Computed values

| compound | symmetry | case | theory | remark | result |
|---|---|---|---|---|---|
| Pd5Au2Sb | I4/mmm | (100) surface, 4.1 Å film | PET-OMat-S (machine-learned potential) | - | surface energy 1.1 J/m² |
| Mg-Hf-Zr-Ni compound Mg$_3$Hf$_2$ZrNi$_3$ | #38 | - | DFT (PBEsol) | - | E$_{form}$ -0.2 eV per atom |
| ErCoSi$_2$ (erbium cobalt silicide) | #63 | - | vdW-DF2 | - | density of states within about 0.2 eV of the Fermi energy 1.459 states/eV per atom; near-E$_F$ spin polarization -64.02 %; maximum local spin moment 2.586 μ_B |
| Hf2ZrScAl6 | C2 | - | DFT (r2SCAN) | - | theoretical density 5.925 g/cc; average nearest-neighbor distance 2.724 Å; cell parameter a 13.87 Å; b 5.537 Å; c 9.562 Å; ∠(a, c) of the conventional cell 90.03 ° |
| AgCl (silver monochloride) | #160 | (11$\bar{2}$0) face, 4.2 Å film | HISS | doubtful: it includes the strain energy of another functional's geometry | surface energy 0.1 J/m² |
| ZrTaC$_2$ (zirconium tantalum carbide) | #166 | neutral carbon vacancy defect (Vac$_{\mathrm{C}}$) (next to 6 Ta), 32-atom cell | DFT (r2SCAN) | - | density of states within about 0.4 eV of the Fermi energy 0.257 states/eV per atom |
| Ru-Rh compound RuRh$_4$ | #87 | - | hybrid DFT (HSE06) | doubtful: it includes the strain energy of another functional's geometry | E$_{form}$ 0.0 eV per atom |
| Rh-Al compound RhAl$_3$ | #194 | (11$\bar{2}$0) face, 10.6 Å film | DFT (r2SCAN) | - | average nearest-neighbor distance 2.481 Å; geometric slab thickness excluding atomic radii 8.769 Å; minimum nearest-neighbour distance 2.362 Å |